Computed values

rev-vdW-DF2 run on α-cristobalite SiO2(101) slab bearing 4.9 NH2 per square nanometer of surface, band of the antisymmetric Hf-Cl stretch of Cl bonded to Hf (one mode per cell) at the reacting site after the step N-H* + HfCl4 → N-HfCl3* + HCl, simulation cell of 1.6 nm² (remark: not checked against measurements; one of several forms of this termination; the product may have lower forms; less sure, as it couples to atoms that were held) finished: absolute IR intensity A per cell (E-field perpendicular to the surface) = 14 km/mol
rev-vdW-DF2 run on H-covered Si(001)-2×1, band of the Ge-H stretch of GeH2 bonded to two Si (the higher in wavenumber of 2 such; one mode per cell) at the reacting site before the step H* + H* → H2(g) (with both atoms from the first of two neighbouring top atoms that aren't dimerised (SiH-H and GeH-H); each site atom also has an outer H), 2.4 nm² cell (remark: not checked against measurements) finished: absolute IR intensity A per cell (E-field perpendicular to the surface) = 8.3 km/mol
PBEsol run on β-Si3N4(0001) with 6.0 NH2 and 6.0 NH per nm², band of the N-H stretch of hydrogen-bonded NH bonded to two Si (2 modes per cell) at the reacting site after the step N-H* + SiMe2(NMe2)2 → N-SiMe(NMe2)2* + CH4, 1.5 nm² cell (remark: not checked against measurements; the product may have lower forms) finished: absolute IR intensity A per cell (E-field perpendicular to the surface) = 62 km/mol